Calculated properties

Sr2Ni4Mg3Zn3 (Cmmm)
functional: r2SCAN-L
remark: doubtful: the cell and its end members may not have kept one structure
energy of mixing from SrNi2Zn3 and SrNi2Mg3 in the P6/mmm structure: 7.848 meV/atom